Computed values

Formula  Space group  System  Theory  Remark  Result
Pb2O3  -  (001) film, about 9 Å thick, with Ge for the outermost Pb  r²SCAN  -  computed electronic band gap 0.22 eV
In6N4PAs  P3m1  O substituting for N (site 3 of 4), 1 in 12  LAK  -  computed E_LUMO − E_HOMO 0.000 eV
Ta₃Ag₂  #139  -  EAM (force field)  doubtful: it relaxed to a cell whose proportions differ from the given one's by over 8%; without LO-TO splitting  top zone-centre optical mode 153 cm^-1
CeCoSb₂  #129  -  GAM  -  magnetic moment 0.44 Bohr magnetons per atom
VNi2Te3  P21/m  -  rVV10  -  volume 22.4 A^3/atom
HfSb₂  #129  Ta_Hf, 1 in 8  r²SCAN  -  unit cell dimension a 4.112 Å; c 8.521 Å; average distance from the dopant site to its 9 nearest neighbors 3.018 Å; volume change per atom -0.869 %
CsRbAuCl(11-20) surface  #160  14.4 Å film  r²SCAN  -  computed minimum vertical band gap 3.080 eV
SrAuSbSe3  P21/m  neutral Sb vacancy, 24-atom cell  SOGGA  -  mean density of states in a window of roughly ±0.4 eV centred on EF 0.352 states/eV per atom
HfTiSe₂Te₂  #8  -  r2SCAN+D3(BJ)  -  unit cell dimension a 14.34 Å; b 3.756 Å; c 6.528 Å; density ρ 6.682 g/cm³; ⟨dNN⟩ 2.654 Å; ∠(a, c) of the conventional cell 115.3 °
NiAg₂Zn₅(100) surface  #139  6.0 Å film  r²SCAN  -  E_surf 1.21 J m⁻²
Hf3CN2  P-1  neutral Hf vacancy (site 1 of 4), 24-atom cell  r²SCAN  -  mean density of states in a window of roughly ±0.4 eV centred on EF 0.167 states/eV per atom
Ca₂AuGe₂  #12  -  r²SCAN  -  volume 22.7 A^3/atom
CrCo₄(110) surface  #87  3.9 Å film  r²SCAN  doubtful  E_surf 2.76 J m⁻²
Pb₄O₂SBr₂(010) surface  #12  8.1 Å film  DFT-LDA  doubtful: it includes the strain energy of another functional's geometry  E_surf 0.51 J m⁻²
CuAgHPS4  P1  -  HSE12s  doubtful: it includes the strain energy of another functional's geometry  enthalpy of mixing ΔH_mix from the P1 end members Ag₂HPS₄ and Cu₂HPS₄ -1.145 meV/atom
VPt₄(110) surface  #87  13.0 Å film  HSE  doubtful: it includes the strain energy of another functional's geometry  E_surf 2.32 J m⁻²
ZrPtGe  Pnma  (010) surface, 4.0 Å film  r²SCAN  doubtful  mean density of states in a window of roughly ±0.2 eV centred on EF 0.496 states/eV per atom
Ta5W4Al  P4/mmm  -  GGA-PBEsol  -  mean density of states in a window of roughly ±0.2 eV centred on EF 0.526 states/eV per atom
PbCuF4  C2/m  (010) surface, 11.5 Å film  HSE  -  max. atomic spin moment ms 0.810 μB
Sr₄Rh₂Au₂CN  #139  -  GGA-PBEsol  -  bulk modulus 73 GPa
LiZnPO₄(100) surface  #82  9.5 Å film  vdW-DF3-opt1  -  ionisation energy 7.80 eV
SrBiSe₂F  -  2D form  HISS  doubtful: the cell's symmetry or starting geometry may have kept it from a lower structure  computed largest gap near EF 1.328 eV; computed E_LUMO − E_HOMO 1.328 eV
GaAl₆P₄As₃  #44  -  DFT-LDA  -  computed largest gap near EF 1.051 eV; computed E_LUMO − E_HOMO 1.051 eV
InGa3Al4N8  P1  neutral In interstitial, 32-atom cell, from the pure elements  GGA-PBEsol  doubtful  formation energy 9.36 eV